Pca2₁ Hf0.5Zr0.5O2 with 12.5% Ti on the cation sites, one Hf14Zr14Ti4O64 quasi-random supercell as a single-domain (111) film, equibiaxial strain of 0%, Voigt axes set with 1 on the long axis and 3 on the polarization vector counted from the fluorite structure by r²SCAN+rVV10 (remark: not checked against measurements) => elastic constant C44 86 GPa, elastic constant C55 79 GPa, elastic constant C66 124 GPa
amorphous InGaZnO4 cooled from the melt at 270 K/ps, 24 Ga atoms, pristine structure from quench run 8 by r²SCAN (remark: not checked against measurements; a learned potential made the glass) => standard deviation over atoms of the initial-state Ga 1s shift 0.30 eV, lowest initial-state Ga 1s binding-energy shift (relative to their mean) -0.52 eV, highest initial-state Ga 1s binding-energy shift (relative to their mean) 0.68 eV